Computed values

When an I_Te center (site 1 of 4) in Hf₃S₂Te₄ [P3m1, trigonal] (1 in 16) is calculated with BEEF-vdW, the substitution energy E_sub is -0.2 eV.

When a neutral Cu vacancy in V2PdCu [P4/mmm] (32-atom cell, from the pure elements) is calculated with DFT (PBEsol), the ΔEf is 2.0 eV.

We ran r2SCAN meta-GGA on Mn5Te6 [R-3] (remark: doubtful: it relaxed to a cell whose proportions differ from the given one's by over 8%) and found that its bulk modulus is 50 GPa.

When Bi₂Fe₄SO₈ [Pm, monoclinic] (close pair) is calculated with r2SCAN+rVV10 (remark: not the ground state; doubtful: the moment doesn't fit the electron count, so bands are partly filled on this k-mesh), the net spin magnetisation per cell is 37.6 μB and the maximum spin magnetic moment on a single atom is 4.015 μB.

When TiRuIrAl [F4̄3m, cubic] is calculated with r2SCAN+SOC, the enthalpy of formation is -1.1 eV per atom.

We ran r2SCAN meta-GGA on Ba₈Ir₄Al₃Ga [R3m, rhombohedral] and found that its enthalpy of formation is -0.4 eV per atom.

When the TaNb₂W₈(001) surface [C2/m, monoclinic] (13.7 Å film) is calculated with vdW-DF-cx, the E_vac − EF is 3.4 eV.

When the (010) surface of PbSn2Te3 [Immm] (9.5 Å film) is calculated with SCAN, the CBM depth below vacuum is 3.8 eV.

We ran r2SCAN+D3(BJ) on Pb substituting for Pt in 1T-PtSe2 [P-3m1] (1 in 9) and found that its unit-cell parameter a is 3.736 Å, its unit cell dimension c is 5.646 Å, its mean distance between the dopant and its 6 nearest neighbours is 2.752 Å and its volumetric strain based on volume per atom is 8.155 %.

We ran r2SCAN meta-GGA on a Hf_Ti center in TiNi₇ [Fm3̄m, cubic] (1 in 4) and found that its D(E) averaged from about 0.4 eV below to about 0.4 eV above EF is 0.945 states/eV per atom, its near-EF spin polarization is -64.69 %, its net spin magnetisation per cell is 12.26 μB and its maximum spin magnetic moment on a single atom is 0.983 μB.

We ran r2SCAN meta-GGA on a neutral Mgᵢ center in Mg₇Al [I4/mmm, tetragonal] (40-atom cell) and found that its D(E) averaged from about 0.4 eV below to about 0.4 eV above EF is 0.388 states/eV per atom.

We ran r2SCAN meta-GGA on a Se_Te center in Sc₅SbTe₄ [I4/m, tetragonal] (1 in 12) and found that its D(E) averaged from about 0.4 eV below to about 0.4 eV above EF is 0.668 states/eV per atom.

We ran HSE06 hybrid DFT on an O_N center (next to 2 Mg, 3 Nb and 1 Sc) in MgScNb₂N₄ [P2/m, monoclinic] (1 in 16) (remark: doubtful: the cells may differ in a second way, such as a distortion that only some of them made, so their differences needn't come from the stated change) and found that its D(E) averaged from about 0.4 eV below to about 0.4 eV above EF is 0.132 states/eV per atom.

We ran PBEsol+DMFT on Sr₂Mn₃As₂O₂ [I4/mmm, tetragonal] and found that its maximum long-time d-shell magnetic moment in the paramagnetic phase is 4.366 μB and its largest instantaneous d-shell moment m_inst is 4.439 μB.

When In₃P₂As [C2, monoclinic] is calculated with PBEsol+D3 (remark: doubtful: the gap is so narrow that the bands may be inverted), the CBM effective mass is 0.02 m0.

We ran rev-vdW-DF2 on a nanosheet of Bi₂Sb₂STe₅ [Cm, monoclinic] (1 layer) and found that its mh* (harmonic average over directions) is 0.443 m0.